Calculated properties

alpha-Al2O3, sodium incorporated on the aluminum sublattice (Na_Al), charge 0, spin 1, about C1 symmetry, nucleus: O with 4 Al at 1.87 to 2.04 Å, 2.17 Å from the atom with the most spin by r²SCAN on HSE06 geometries => quadrupole coupling eQVzz/h of ¹⁷O -4.99 MHz, net spin on the atom (in its Voronoi cell) 0.288 electrons
monoclinic HfO2 (P2_1/c), magnesium-scandium pair (Mg_Hf–Sc_Hf), charge 0, spin 1/2, about C1 symmetry, nucleus: O with 1 O at 1.33 Å, 1 Sc at 2.28 Å, 1 Hf at 2.30 Å and 1 Mg at 2.44 Å, with the most spin by DD-PBE0 on HSE06 geometries (remark: the sign means little, as η is near 1) => quadrupole coupling eQVzz/h of ¹⁷O -14.2 MHz
monoclinic ZrO2 (P21/c), C on O's site next to Ga on Zr's site, charge +2, spin 1/2, on the O site with 3 Zr at a mean 2.09 Å, about C1 symmetry, nucleus: O with 1 C at 1.34 Å and 2 Zr at 2.10 to 2.40 Å, 1.34 Å from the atom with the most spin by r²SCAN on HSE06 geometries => quadrupole coupling eQVzz/h of ¹⁷O -7.26 MHz, net spin on the atom (in its Voronoi cell) 0.105 electrons